1. CsK2Tl3I6 (Cm): DFT-LDA electron effective mass 0.33 m_e
2. Mg4S3O5 (R3): LMBJ electron effective mass 1.66 m_e
3. Sc3GaAlN5 (I4mm): GGA-PBEsol (remark: doubtful: the gap is so narrow that the bands may be inverted) electron effective mass 0.21 m_e
4. KYLuF7 (Amm2): GGA-PBEsol electron effective mass 0.58 m_e
5. Mg3Zn2O5 (R-3m): r²SCAN electron effective mass 0.32 m_e
6. MgCdZnO3 (P3m1): TASK electron effective mass 0.32 m_e
7. InSnI2Br (Cm): r²SCAN electron effective mass 0.41 m_e
8. CsInBr3 (Imm2): GGA-PBEsol electron effective mass 1.13 m_e